DFT results

MACE-MPA-0 (machine-learned potential) gives CuNiBi2In8 (space group I4/mmm) an arithmetic mean of the Voigt and Reuss shear moduli of 14.08 GPa, an E_Hill of 38.02 GPa, a maximum phonon frequency at Γ (simulation cell) of 149.6 cm^-1, a mixing enthalpy with respect to P4/mmm NiBiIn4 and P4/mmm CuBiIn4 of 2.542 meV atom⁻¹, a Poisson's ratio from the Hill-averaged bulk and shear moduli of 0.350 and a polycrystalline longitudinal sound velocity of 2.862 km/s.